First-principles data

formula, symmetry, method, result
B2 CuSc(211) surface, "Pm-3m, #221", DFT (r2SCAN), work function 3.28 eV
Sc2Ni3Si4, Cmce, DFT (r2SCAN), mean energy of a set of vacancies 1.53 eV